DFT results

[r2SCAN ΔSCF on r2SCAN+rVV10 geometries] hydroxylated monoclinic HfO₂ (1̄11) facet with 2.3 terminal OH and 2.3 μ-OH groups per nm², surface Hf atom (bonded to 7 O and H; 2.0 Å below the adsorbate-free surface's top heavy atom) beside intact adsorbed SiH3(NMe2), areal coverage of 0.76 per square nanometer (remark: its lab check passed, but had no case like this; its calibration, in a metal, may not carry over; less sure for a transition metal in a compound): core-level Hf 4f7/2 binding energy (from the vacuum level of the adsorbate-free surface, calibrated to one measured line) = 21.44 eV